{"compound": "SnCdBeO4", "space_group": "I-4", "method": "HSE06", "calculated bandgap [eV]": 3.26}
{"compound": "HfSeTe", "space_group": "C2", "method": "TASK", "calculated bandgap [eV]": 0.16}